Computed values

Within N12, Ag5Sn (#155) is found to have a N(E) within ~0.4 eV of EF of 0.284 states/eV per atom.

A Ge(In) center in Sc3InO2 (#59) (sublattice concentration 1/4) was studied in BLYP, where its N(E) within ~0.4 eV of EF equals 0.422 states/eV per atom.

Within r²SCAN+rVV10, Ti4Fe (#87) is found to have a cell volume per atom of 15 Å^3/atom.

Within DFT-LDA, Pb substituting for In (site 1 of 4) in In4Ga4Se7Te (Pm) (12.5% Pb) (remark: doubtful) is found to have a net spin magnetisation per cell of 0.179 μ_B and a highest spin moment of any atom of 0.047 μ_B.

A V(Ba)^0 center in Ba2LaZrO6 (#12) (30-atom cell, chemical potentials of the pure elements) was studied in r²SCAN (remark: doubtful: a reported test of magnetic order or of stability may not show what is said of it), where its formation enthalpy equals 7.5 eV.

A Sb(Si) center in SrNiSi2 (#166) (sublattice concentration 1/16) was studied in vdW-DF2, where its substitution energy equals 0.5 eV.

Within r²SCAN, the (001) facet of In2BiTe (#63) (12.3 Å thick layer) is found to have a surface energy σ of 0.2 J/m^2.

A Sb(Nb) center (next to 3 C) in Nb4Al2CN (#164) (with 25% antimony) was studied in r²SCAN, where its N(E) within ~0.4 eV of EF equals 0.465 states/eV per atom.

The (100) facet of Pt3Au2Cu4 (#12) (8.0 Å thick layer) was studied in r²SCAN, where its N(E) within ~0.2 eV of EF equals 0.514 states/eV per atom.

Within r²SCAN+D3(BJ)-ATM+SOC, Cd substituting for Ag (next to 2 Ag, 4 Cu, 2 In and 3 Sn) in Ag3Cu2InSn2 (Pm) (1 in 12) (remark: doubtful: it includes the strain energy of another functional's geometry) is found to have a substitution energy of 0.1 eV.

The (11-20) surface of CsInVCl6 (P312) (6.5 Å film) was studied in GGA-PBEsol (remark: not the ground state), where its valence band maximum below the vacuum level equals 4.5 eV.

The (100) facet of Mg3Hf2TiN6 (#12) (6.6 Å thick layer) was studied in HSE, where its CBM depth below vacuum equals 2.5 eV.